First-principles data

- atomic Si adsorbed on Ir(100): optB88-vdW//rev-vdW-DF2 (remark: the same calculation in rev-vdW-DF2 missed its lab check) reaction energy of formation from gaseous SiH4 and gaseous H2 -2.31 eV